Calculated properties

Br6Cs2InTl [No. 225] / r²SCAN+rVV10 / energy above the hull (EAH): 30 meV atom⁻¹ / cohesive energy per atom: 2.99 eV/atom / mass per unit volume: 4.65 g/cm^3 / formation energy with SOC: -1.427 eV/atom
CsLaTe2 [No. 194] / r²SCAN+rVV10 shifted to the HSE06 gap / ordinary-ray index of refraction at a wavelength of 589 nm: 2.72 / n (E ∥ c, λ = 589 nm): 2.55
Ba2Ge5Zn3 [No. 72] / DFT-r2SCAN / Ba 5d projected DOS at the Fermi level (states/eV per Ba atom): 0.20 / Zn 3d projected DOS at the Fermi level (states/eV per Zn atom): 0.013 / Ge 4s projected DOS at the Fermi level (states/eV per Ge atom): 0.058 / Ge 4p projected DOS at the Fermi level (states/eV per Ge atom): 0.35
Hf2Ni9Ga [P4/mmm] / DFT-r2SCAN / net spin moment μS from a spin-orbit calculation: 0.51 μB per formula unit
Al(HPO4)(H2PO4)·4H2O [No. 4] / r²SCAN+rVV10 / mean atoms-in-molecules (AIM) charge on Al: 2.63 e / mean atoms-in-molecules (AIM) charge on H: 0.65 e / mean atoms-in-molecules (AIM) charge on P: 3.89 e / mean atoms-in-molecules (AIM) charge on O: -1.47 e
InGa7As8 [F-43m] / DFT-r2SCAN / arsenic 4s occupation number per atom: 1.4 / mean energy of the filled arsenic 4s states measured from the valence band edge: -10.97 eV / arsenic 4p occupation number per atom: 3.6 / mean energy of the filled arsenic 4p states measured from the valence band edge: -3.00 eV
Pd2SnTe [P-6m2] / DFT-r2SCAN / imaginary part of the dielectric constant due to interband transitions at 3 eV: 10 / imaginary part of the dielectric constant due to interband transitions at 5 eV: 6.9
Al2CuNiRh2Ti2 [No. 115] / DFT-r2SCAN / enthalpy of formation: -0.7 eV/atom
C7H4Ag2O6S [No. 2] / r²SCAN+rVV10 / elastic tensor component C45: 1.9 GPa / elastic tensor component C46: 0.6 GPa / elastic tensor component C56: -1.0 GPa
SmCo4B4 [P42/n] / DFT-r2SCAN / modulus of rigidity (G): 119 GPa / Young's modulus (Y): 301 GPa / Poisson's ratio σ: 0.26 / mass per unit volume: 7.77 g/cm^3 / bulk modulus: 205 GPa / elastic anisotropy index Aᵁ: 0.29
HfNb2Se6 [No. 12] / r²SCAN+rVV10 / mean atoms-in-molecules (AIM) charge on Hf: 2.02 e / mean atoms-in-molecules (AIM) charge on Nb: 1.61 e / mean atoms-in-molecules (AIM) charge on Se: -0.87 e
La3Au4In2 [C2/m] / DFT-r2SCAN / elastic tensor component C44: 22.4 GPa / elastic tensor component C55: 30.3 GPa / elastic tensor component C66: 24.6 GPa / elastic tensor component C15: -13.9 GPa / elastic tensor component C25: -14.4 GPa / elastic tensor component C35: -10.4 GPa
Ru12Si7Y2 [No. 174] / DFT-r2SCAN / average volume per atom: 15 A^3/atom
Ba2HO3Sc [No. 107] / DFT-r2SCAN / mh (∥ ab): 2.1 m₀ / c-axis hole effective mass: 8.2 m₀
Ge6Ni7Sc4 [No. 229] / DFT-r2SCAN / electronic DOS at the Fermi energy: 0.67 per eV per atom
Al2Pd3Ti4 [No. 12] / DFT-r2SCAN / B0: 142 GPa
Ge3La2Rh4Ti [No. 115] / DFT-r2SCAN / modulus of rigidity (G): 43.8 GPa / Young's modulus (Y): 119 GPa / Poisson's ratio σ: 0.36 / mass per unit volume: 8.50 g/cm^3 / bulk modulus: 139 GPa / elastic anisotropy index Aᵁ: 0.11
Au4Cu2Zn5 [No. 10] / DFT-r2SCAN / imaginary part of the dielectric constant due to interband transitions at 3 eV: 9.4 / imaginary part of the dielectric constant due to interband transitions at 5 eV: 5.0
BFeV [No. 189] / DFT-r2SCAN / total magnetic moment per atom: 0.0 μ_B/atom
CrNbO4 [No. 12] / r²SCAN+U / magnetic transition temperature (MFA): 72 K / ΘCW: 56 K / magnon bandwidth: 21 meV / maximum magnon velocity: 2.1 km s⁻¹ / lowest spin-wave speed c_min: 0.34 km s⁻¹
BaBr8K6 [No. 225] / r²SCAN+rVV10 shifted to the HSE06 gap / direct optical absorption onset E_onset at 10 μm⁻¹: 6.46 eV / linear absorption coefficient (direct transitions, 589 nm): 0.00 per μm / ideal solar cell efficiency for a 0.5 μm thick absorber with direct absorption only: 0.0 %
Ba4Co3O12Y [No. 8] / r²SCAN+U / oxygen 2p occupation number per atom: 5.0 / mean energy of the filled oxygen 2p states measured from the valence band edge: -2.30 eV
C22H30MgO10 [No. 2] / r²SCAN+rVV10 / electron effective mass me* at 5° from a: 2.7 m₀ / electron m* at 9° relative to [01−1]: 11 m₀
Pt3W5 [No. 65] / DFT-r2SCAN / elastic tensor component C44: 195 GPa / elastic tensor component C55: 260 GPa / elastic tensor component C66: 197 GPa